First-principles data

Compound, Space group, Functional, net magnetization [μB/atom]
SrLaMgRuO6, No. 7, r2SCAN, 0.0
C12H12Cl2CuN4O10, No. 2, r²SCAN+rVV10, 0.0
KLi3Ni4F12, No. 204, r²SCAN+U, 0.0
MnCo4Zn, No. 12, r2SCAN, 1.8
BaPu(AsO4)2, C2/m, r2SCAN, 0.3
Zr3TeI7, No. 156, r²SCAN+rVV10, 0.3
Na3MnIn3S8, No. 166, r2SCAN, 0.0
Y2RhSi2, C2/m, r2SCAN, 0.1
CuCr4O12, No. 5, r²SCAN+U, 0.1
FeCoB, No. 51, r2SCAN, 1.3
NbFe2B4, No. 71, r2SCAN, 0.0
ZrNb4Ru5, No. 123, r2SCAN, 0.2
TiCuZnIn, No. 47, r2SCAN, 0.0
KNaUBr6, No. 163, r²SCAN+U, 0.2
YNiF5, No. 15, r²SCAN+U, 0.0
Li2ScPaTe4, P2/m, r²SCAN+rVV10, 0.0
Y6NiSe3S2, C2/m, r2SCAN, 0.0
Ta5WRu4, P4/mmm, r2SCAN, 0.1
KSrCrCl6, No. 163, r²SCAN+U+rVV10, 0.3
Ba2Sb, No. 63, r²SCAN+rVV10, 0.3
Tl2MnBr3F, No. 71, r²SCAN+U+rVV10, 0.0
TlCeP2Se6, P21/c, r²SCAN+rVV10, 0.1
Na4CuPd3O8, No. 12, r²SCAN+U, 0.0
FeSe2O5, No. 60, r²SCAN+U, 0.0